DFT results

Within r2SCAN+rVV10, monoclinic Ag2ZnSnTeS3 (Cm, no. 8) is found to have a G-modulus of 16 GPa and a modulus of elasticity of 44 GPa.
tetragonal AgZn6InTe8 (P-42m, no. 111) was studied in r2SCAN+rVV10, where its G-modulus equals 21 GPa and its modulus of elasticity equals 56 GPa.
Y2ZrN3 (P-3m1) was studied in r²SCAN, where its G-modulus equals 147 GPa and its modulus of elasticity equals 354 GPa.
Within r2SCAN+rVV10, CuGaSe2 (Pna21) is found to have a G-modulus of 32 GPa and a modulus of elasticity of 83 GPa.
Within r²SCAN, orthorhombic Cu6ZnIn (Pmm2, no. 25) is found to have a G-modulus of 39 GPa and a modulus of elasticity of 107 GPa.
Ge3As2Te6 (R-3m) was studied in r2SCAN+rVV10, where its G-modulus equals 30 GPa and its modulus of elasticity equals 72 GPa.
Nb3V (Cmcm) was studied in GGA-PBEsol, where its G-modulus equals 23 GPa and its modulus of elasticity equals 67 GPa.
Within r2SCAN+rVV10, monoclinic GdV3O9 (C2/c, no. 15) is found to have a G-modulus of 13 GPa and a modulus of elasticity of 33 GPa.
monoclinic ordered Mg2Hf0.875Zr0.125O4 (C2/m, no. 12) was studied in r²SCAN, where its G-modulus equals 65 GPa and its modulus of elasticity equals 168 GPa.
Within r²SCAN, orthorhombic V6Si5 (Ibam, no. 72) is found to have a G-modulus of 131 GPa and a modulus of elasticity of 316 GPa.
half-Heusler ScNiBi was studied in r²SCAN, where its G-modulus equals 61 GPa and its modulus of elasticity equals 152 GPa.
triclinic RuIn3Al8Sb12 (P1, no. 1) was studied in r2SCAN+rVV10, where its G-modulus equals 25 GPa and its modulus of elasticity equals 65 GPa.
orthorhombic NbNiAs (Pnma, no. 62) was studied in r²SCAN, where its G-modulus equals 79 GPa and its modulus of elasticity equals 209 GPa.
Within r²SCAN, tetragonal BaPd2PbAs (I4/mmm, no. 139) is found to have a G-modulus of 30 GPa and a modulus of elasticity of 79 GPa.
Er2Zr3Sn4 (P63/mcm) was studied in r²SCAN, where its G-modulus equals 55 GPa and its modulus of elasticity equals 137 GPa.
monoclinic HgSn3SbP (P21/m, no. 11) was studied in r²SCAN, where its G-modulus equals 14 GPa and its modulus of elasticity equals 36 GPa.
Within r²SCAN, rhombohedral CdGaPS (R3m, no. 160) is found to have a G-modulus of 35 GPa and a modulus of elasticity of 90 GPa.
cubic YHf3Ir2 (Fd-3m, no. 227) was studied in r²SCAN, where its G-modulus equals 36 GPa and its modulus of elasticity equals 99 GPa.
monoclinic PbDy2Te4 (P2/m, no. 10) was studied in r2SCAN+rVV10, where its G-modulus equals 24 GPa and its modulus of elasticity equals 60 GPa.
Within r²SCAN, AgPdO2 (P2/m) is found to have a G-modulus of 35 GPa and a modulus of elasticity of 97 GPa.
Within r²SCAN, Sr3Zn2Sb4 (C2/m) is found to have a G-modulus of 23 GPa and a modulus of elasticity of 59 GPa.
Zr3NbC4 (R-3m) was studied in r²SCAN, where its G-modulus equals 187 GPa and its modulus of elasticity equals 449 GPa.
orthorhombic Sc3Se (Cmcm, no. 63) was studied in r²SCAN, where its G-modulus equals 48 GPa and its modulus of elasticity equals 119 GPa.
tetragonal Ta8Ru (I4/mmm, no. 139) was studied in r2SCAN+rVV10, where its G-modulus equals 66 GPa and its modulus of elasticity equals 181 GPa.
Within r²SCAN, tetragonal Ta11Ir4 (P42/mnm, no. 136) is found to have a G-modulus of 118 GPa and a modulus of elasticity of 308 GPa.
Hf2Ag (I4/mmm) was studied in GGA-PBEsol, where its G-modulus equals 56 GPa and its modulus of elasticity equals 147 GPa.
Within r2SCAN+rVV10, Cu3AsTe4 (I-42m) is found to have a G-modulus of 22 GPa and a modulus of elasticity of 59 GPa.
MnP-type NiGe was studied in GGA-PBEsol, where its G-modulus equals 68 GPa and its modulus of elasticity equals 178 GPa.
Within r2SCAN+rVV10, orthorhombic NbV2P (Cmcm, no. 63) is found to have a G-modulus of 116 GPa and a modulus of elasticity of 296 GPa.
orthorhombic FeCoGe4 (Cmmm, no. 65) was studied in r²SCAN, where its G-modulus equals 62 GPa and its modulus of elasticity equals 157 GPa.
Within r²SCAN, Hf3Al2 (P4/mbm) is found to have a G-modulus of 86 GPa and a modulus of elasticity of 208 GPa.
trigonal BiGeTe3 (P-31m, no. 162) was studied in r²SCAN, where its G-modulus equals 9 GPa and its modulus of elasticity equals 23 GPa.